First-principles data

PBEsol predicts that the (0001) facet of ilmenite-type magnesium titanate (18.5 Å film) has a mean distance to the nearest neighbour of 1.895 Å, a distance between the film's outermost nuclei of 16.56 Å and a shortest distance between two atoms of 1.840 Å.

LDA gives V_Zn[0] (site 4 of 4) in Mg1 S4 Se1 Zn4 (space group Cm, No. 8) (30-atom cell) (remark: doubtful: the moment doesn't fit the electron count, so bands are partly filled on this k-mesh) a theoretical widest gap near the Fermi level of 1.861 eV and a theoretical gap between filled and empty levels of 0.000 eV.

PBEsol gives the (001) facet of titanium dioxide(B) (6.3 Å film) a mean distance to the nearest neighbour of 1.853 Å, a distance between the film's outermost nuclei of 4.604 Å and a shortest distance between two atoms of 1.790 Å.

SevenNet-l3i5 (machine-learned potential) gives Ge4 Sn1 Te5 (space group Cm, No. 8) (remark: without LO-TO splitting) a highest zone-center phonon frequency of 174 cm⁻¹.

PBE gives Sn2GeSiO8 (space group Pmmm) a hole mass (harmonic mean over directions) of 1.538 m_e and a highest zone-centre vibration of the computed cell of 791.0 cm⁻¹.

r2SCAN gives the (100) facet of D022 zirconium trialuminide (5.9 Å film) (remark: doubtful: it includes the strain energy of another functional's geometry) a surface energy of 1.89 J/m².

PBEsol gives a neutral As-on-Nb antisite (next to 2 As and 4 P) in TaNbAsP (space group Cm) (36-atom cell) a mean outward shift of the defect site's first shell of neighbours of 0.034 Å and a largest shift of a host atom of 0.149 Å.

PET-OMAD-S (machine-learned potential) predicts that the (100) facet of Au5 Li2 (space group C2/m, No. 12) (9.4 Å film) has a surface energy of 0.79 J/m².